1. clean W(110), reaction C6H6N* + H2O → aniline + OH* at a full inhibitor layer of aniline (bound by aniline → C6H6N* + ½ H2; 2.7 per nm²), 1.48 nm² cell: RPBE//r2SCAN+rVV10 (remark: r2SCAN+rVV10 missed its lab check on layers' densities and losses) activation barrier (from the adsorbed state) 0.79 eV, transition-state energy (relative to the separated reactants) 0.69 eV, reaction energy (from the separated reactants to the adsorbed products) -0.25 eV, reaction energy (from the separated reactants to the separated products) -0.19 eV, desorption energy of the gaseous product 0.06 eV
2. clean Cu(111), reaction HfI4 → HfI3* + I* at a full inhibitor layer of butylphosphonic acid (bound by BuPO3H2 → PC4H10O3* + ½ H2; 5.4 per nm²), 1.48 nm² cell: r2SCAN+rVV10 (remark: not checked against measurements; a higher saddle may lie on the way; a surface atom is drawn up, over an unknown barrier; an inhibitor lifts off the surface, over an unknown barrier; an unconfirmed saddle; includes a rearrangement of the surface; the inhibitors move aside, over an unknown barrier) transition-state energy (relative to the separated reactants) 0.26 eV, activation barrier (from the adsorbed state) 0.63 eV, shift of the transition-state energy by the inhibitor (inhibited less uninhibited surface, each at its best site) 2.88 eV
3. OH-terminated amorphous SiO$_{2}$ (4.1 OH nm⁻²), reaction O-[C6H15Si]* + Ru(EtCp)2 → O-Ru(EtCp)* + [C6H15Si]EtCp (Ru(EtCp)2 = bis(ethylcyclopentadienyl)ruthenium) at a full inhibitor layer of (tert-butyl)(dimethylamino)dimethylsilane (bound by SiMe2(tBu)(NMe2) + H* → SiC6H15* + C2H7N; 2.1 per nm²), 1.45 nm² cell, gas at 10 Pa: transition-state theory on optB88-vdW//r2SCAN+rVV10 (remark: not checked against measurements; from a constrained structure, not a true saddle; one patch of a glass that a learned potential made; the final products' energy is unknown; the slab has a lower form; with estimated vibrations) log10 of the net rate per site in s⁻¹, ignoring competing reactions (150 °C) -64.5, log10 of the net rate per site in s⁻¹, ignoring competing reactions (250 °C) -52.9, log10 of the net rate per site in s⁻¹, ignoring competing reactions (350 °C) -44.9
4. Mo(110), with half a layer of O in threefold hollows (2×1), MoCl5 adsorbed on a full inhibitor layer of (dimethylamino)trimethylsilane (bound by SiMe3(NMe2) → SiC3H9* + C2H6N*; 1.1 per nm²), less one molecule per cell,, 1.82 nm² cell: transition-state theory on rev-vdW-DF2//r2SCAN+rVV10 (remark: not checked against measurements; with estimated vibrations) Arrhenius activation energy of molecular desorption (400 °C) 2.15 eV, log10 of the rate constant of molecular desorption in s⁻¹ (250 °C) -3.1, log10 of the rate constant of molecular desorption in s⁻¹ (400 °C) 1.6, log10 of the rate constant of molecular desorption in s⁻¹ (550 °C) 4.5
5. pristine TiN(100), bis(ethylcyclopentadienyl)ruthenium adsorbed on a full inhibitor layer of imidazole (bound by imidazole → C3H3N2* + ½ H2; 3.9 per nm²), 1.78 nm² cell: transition-state theory on r2SCAN+rVV10 (remark: not checked against measurements; with estimated vibrations) Arrhenius activation energy of molecular desorption (250 °C) 0.78 eV, log10 of the prefactor of molecular desorption in s⁻¹ (250 °C) 18.2, log10 of the rate constant of molecular desorption in s⁻¹ (150 °C) 8.9, log10 of the rate constant of molecular desorption in s⁻¹ (250 °C) 10.7, log10 of the rate constant of molecular desorption in s⁻¹ (350 °C) 11.9
6. clean Ru(0001), reaction Ru(EtCp)2 → C14H17Ru* + H* (by C-H scission; Ru(EtCp)2 = bis(ethylcyclopentadienyl)ruthenium) at a full inhibitor layer of CF3C2H4SH (bound by CF3C2H4SH → C3H4SF3* + ½ H2; 5.7 per nm²), 1.57 nm² cell, gas at 10 Pa: transition-state theory on optB88-vdW//r2SCAN+rVV10 (remark: not checked against measurements; from a constrained structure, not a true saddle; with estimated vibrations) Arrhenius activation energy of the reaction from the adsorbed state (250 °C) 6.86 eV, log10 of the rate constant of the reaction from the adsorbed state in s⁻¹ (250 °C) -53.3, log10 of the reaction probability per collision (250 °C) -65.4
7. hydroxylated rutile SnO$_{2}$(110) with terminal and bridging OH at 4.7 and 4.7 per nm² respectively, reaction O-H* + HfCl4 → O-HfCl3* + HCl at a full inhibitor layer of (dimethylamino)trimethylsilane (bound by SiMe3(NMe2) + H* → SiC3H9* + C2H7N; 2.3 per nm²), less one molecule per cell,, 1.29 nm² cell, gas at 10 Pa: transition-state theory on HSE06-D3(BJ)//r2SCAN+rVV10 (remark: not checked against measurements; an unconfirmed saddle; sensitive to the slab's thickness; with estimated vibrations) Arrhenius activation energy of the reaction from the adsorbed state (250 °C) 0.82 eV, log10 of the rate constant of the reaction from the adsorbed state in s⁻¹ (250 °C) 5.2, log10 of the reverse rate constant in s⁻¹ (250 °C) 10.8, log10 of the reaction probability per collision (250 °C) 0.0
8. amorphous Si$_{3}$N$_{4}$ film surface with NH$_{2}$ and NH site densities of 4.3 and 4.3 nm⁻², respectively, reaction N-H* + MoCp2H2 → N-MoH(C5H5)2* + H2 (MoCp2H2 = bis(cyclopentadienyl)dihydridomolybdenum) at a full inhibitor layer of acetic acid (bound by AcOH + NH2* → C2H3O2* + NH3; 4.3 per nm²), less one molecule per cell,, 1.16 nm² cell: optB88-vdW//r2SCAN+rVV10 (remark: not checked against measurements; its edge-sharing tetrahedra may be unusually reactive; one patch of a glass that a learned potential made; the slab has a lower form) reaction energy (from the separated reactants to the adsorbed products) 0.51 eV, reaction energy (from the separated reactants to the separated products) 0.63 eV
9. clean Co(0001), tricarbonyl(trimethylenemethane)ruthenium adsorbed on a full inhibitor layer of trimethoxy(propyl)silane (bound by Si(nPr)(OMe)3 → SiC6H15O3* + ½ H2; 1.4 per nm²), 1.47 nm² cell: r2SCAN+rVV10 (remark: it binds more strongly between the inhibitors) shortest distance from the molecule's O to the surface's Co 3.05 Å, height of the precursor's Ru above the undisturbed layer's top heavy atom 1.3 Å, net Bader charge of the adsorbed molecule -0.04 e
10. OH-terminated amorphous HfO$_{2}$ (6.7 OH nm⁻²), MoO2Cl2 adsorbed on a full inhibitor layer of bis(dimethylamino)dimethylsilane (bound by SiMe2(NMe2)2 + H* → SiC4H12N* + C2H7N; 1.7 per nm²), 1.19 nm² cell: HSE06-D3(BJ)//r2SCAN+rVV10 (remark: not checked against measurements; includes a rearrangement of the surface; one patch of a glass that a learned potential made) molecular adsorption energy (negative if bound) -1.73 eV
11. Si$_{0.5}$Ge$_{0.5}$(100) surface in which each Si–Ge dimer has OH on Si and H on Ge, with the OH alternating between the two sides of the row, reaction Ge-H* + MoOCl4 → Ge-Cl* + MoHOCl3, 1.22 nm² cell, gas at 10 Pa: transition-state theory on r2SCAN+rVV10 (remark: this method missed its lab check on sticking probabilities; an electron probably moves on adsorption; one random arrangement of the alloy; with estimated vibrations) log10 of the prefactor of the reaction from the adsorbed state in s⁻¹ (250 °C) 11.9, log10 of the rate constant of the reaction from the adsorbed state in s⁻¹ (250 °C) 1.5
12. OH-terminated amorphous TiO$_{2}$ (4.1 OH nm⁻²), reaction Ru(acac)2(CO)2 → RuC12H14O6* (in which its C bonds to the surface's O; Ru(acac)2(CO)2 = bis(acetylacetonato)dicarbonylruthenium), 1.46 nm² cell: ωB97M-V//r2SCAN+rVV10 (remark: r2SCAN+rVV10 missed its lab check on barriers; one patch of a glass that a learned potential made) transition-state energy (relative to the separated reactants) -0.02 eV